Computed values

According to MEAM (force field), the CoFe (110) surface (Pm3̄m) (d_slab = 7.8 Å) has a surface energy of 2.46 J/m².
At the HSE06 hybrid DFT level, a 2D form of GeTiO₃ (R3̄) (number of layers: 1) shows a computed band gap of 2.74 eV.
At the WC level, a thin film exposing the (110) face of NiFe (thickness ≈ 10 Å) shows a work function of 4.43 eV.
According to PET-MAD-S 1.6 (machine-learned potential), L11 PtCu (R-3m) has a formation energy of -0.19 eV per atom.
According to optB88-vdW, the NbRh (110) surface (P4/mmm) (d_slab = 6.0 Å) has a work function of 4.64 eV.
According to GGA-PBEsol, a neutral O vacancy (next to 2 Cu) in Ba2CuO3 (Immm) (30-atom cell) has a mean outward shift of the defect site's first shell of neighbours of 0.003 Å and a largest shift of a host atom of 0.147 Å.
According to GGA-PBE, the B27 titanium monosilicide (001) surface (d_slab = 12.3 Å) has a density of states within about 0.2 eV of the Fermi level of 0.757 states/eV per atom.
According to DFT-LDA, a neutral Al vacancy in AgAl (R-3m) (32-atom cell) has a density of states within about 0.4 eV of the Fermi level of 0.354 states/eV per atom.
At the r2SCAN meta-GGA level, the (001) surface of PtGe2 (Pnnm) (4.4 Å film) shows a work function of 4.82 eV.
In experiments on the (111) surface of SrF2 (Fm-3m), the surface energy is 0.42 J/m² (single crystal, (111) face, cleavage). At the GGA-PBE level, a (111)-oriented surface of strontiofluorite (strontium fluoride) (d_slab = 16.6 Å) (remark: doubtful: it includes the strain energy of another functional's geometry) shows a surface energy of 0.31 J/m².
At the r2SCAN meta-GGA level, NaCo₅O₃F₅ (Cm) (remark: not the ground state) shows a computed widest gap near the Fermi level of 0.727 eV and a computed gap between filled and empty levels of 0.727 eV.
At the DFT-LDA level, the ZrGeTe₄ (110) surface (Cmc2₁) (d_slab = 3.8 Å) (remark: doubtful: it includes the strain energy of another functional's geometry) shows a surface energy of 0.51 J/m².
At the GGA-PBE level, ordered Sn₀.₇₅Si₀.₂₅O₂ (P2/m) shows a mean electron effective mass of 0.21 electron masses.
According to r2SCAN meta-GGA, In₄GaB₃Al₂Sb₁₀ (C2) has a mean distance from Ga to its 4 nearest neighbours of 2.702 Å and a mean distance from B to its 4 nearest neighbours of 2.353 Å.
In the lab, the (110) surface of Cu (Fm-3m) shows a work function of 4.5 eV (single crystal, (110) face, angle-resolved photoemission). According to SCAN, a (110)-oriented surface of copper (Cu) (Fm3̄m) (d_slab = 8.7 Å) has a work function of 4.40 eV.
According to r2SCAN+SOC, the (0001) surface of Lu (P63/mmc) (13.4 Å film) (remark: doubtful: it includes the strain energy of another functional's geometry) has a surface energy of 1.33 J/m².